- orthorhombic lutetium titanium oxide LuTiO3 (Pnma, no. 62): r2SCAN+U highest magnetic moment on any atom 0.68 Bohr magnetons, saturation magnetisation μ_0M_s 0.21 T, lowest energy among non-FM spin configurations, referenced to FM 4 meV per magnetic atom